| compound | case | method | remark | calculated pre-reaction bandgap of the thin slab with surface states included [eV] | top of the slab's occupied states referenced to vacuum before the step [eV] | E_LUMO of the slab vs. vacuum (before the step) [eV] | calculated thin-slab band gap including surface states at the transition state [eV] | calculated energy gap of the thin slab including surface states with the products bound to the surface [eV] |
|---|---|---|---|---|---|---|---|---|
| bare amorphous InGaZnO4 | reaction H2O → OH* + H* (dissociative adsorption), 1.16 nm² cell | HSE06-D3(BJ)//r2SCAN+rVV10 | one patch of a glass that a learned potential made | 2.99 | -8.03 | -5.04 | 3.06 | 2.96 |